rigid-ion Morse (force field) predicts that Mg3ZnO4 [Cmmm] (+3.6% biaxial strain in the (001) plane) has a ΔE vs. the undeformed cell of 24.78 meV atom⁻¹ and a mean in-plane normal stress in the tension-positive convention of 11.14 GPa.

PBEsol gives Nowotny–Juza lithium zinc nitride (-1% uniaxial strain along [111]) a ΔE vs. the undeformed cell of 0.637 meV atom⁻¹ and a tension-positive uniaxial stress of -1.987 GPa.

r2SCAN gives GaInB2N4 [I-42m, no. 121] (+0.8% biaxial strain in the (110) plane) a ΔE vs. the undeformed cell of 1.874 meV atom⁻¹ and a mean in-plane normal stress in the tension-positive convention of 4.390 GPa.

r2SCAN predicts that KRbBr2F2 [Cmcm, no. 63] (+1.5% biaxial strain in the (100) plane) has a ΔE vs. the undeformed cell of 1.877 meV atom⁻¹ and a mean in-plane normal stress in the tension-positive convention of 0.758 GPa.

MEAM (force field) predicts that L12 PtFe3 [Pm-3m, no. 221] (+1.2% biaxial strain in the (110) plane) has a ΔE vs. the undeformed cell of 3.458 meV atom⁻¹ and a mean in-plane normal stress in the tension-positive convention of 3.635 GPa.

PET-OMat-S (machine-learned potential) predicts that Be4CdS2Se3 [Imm2, no. 44] (+3% uniaxial strain along [010], other dimensions held) has a ΔE vs. the undeformed cell of 6.435 meV atom⁻¹ and a tension-positive uniaxial stress of 3.661 GPa.

r²SCAN+rVV10 gives rocksalt indium nitride [Fm-3m, no. 225] (+1% uniaxial strain along [111], other dimensions held) a ΔE vs. the undeformed cell of 1.241 meV atom⁻¹ and a tension-positive uniaxial stress of 3.597 GPa.

PET-OMat-S (machine-learned potential) predicts that GaAlIn4N6 [Pm, no. 6] (+1% uniaxial strain along [100]) has a ΔE vs. the undeformed cell of 0.827 meV atom⁻¹ and a tension-positive uniaxial stress of 1.858 GPa.

r2SCAN gives In6Ir [P4/mmm, no. 123] (-3% biaxial strain in the (110) plane) (remark: doubtful) a ΔE vs. the undeformed cell of 5.924 meV atom⁻¹.

r2SCAN predicts that La2GeMoO8 [I-4, no. 82] (+2.4% biaxial strain in the (001) plane) has a ΔE vs. the undeformed cell of 10.73 meV atom⁻¹ and a mean in-plane normal stress in the tension-positive convention of 5.070 GPa.

EAM (force field) gives MoTa7 [Cmmm, no. 65] (-1.6% biaxial strain in the (010) plane) a ΔE vs. the undeformed cell of 6.662 meV atom⁻¹ and a mean in-plane normal stress in the tension-positive convention of -3.743 GPa.

PBEsol predicts that PbZnF6 [R-3, no. 148] (+3% uniaxial strain along [1-100]) has a ΔE vs. the undeformed cell of 0.992 meV atom⁻¹ and a tension-positive uniaxial stress of 0.737 GPa.